[r2SCAN] titanium disilicide (Fddd), C54 structure, axes b < a < c, in shear on (011) along [01-1], other stresses relaxed: length of the most stretched Ti–Si bond at 17.5% shear strain = 2.972 Å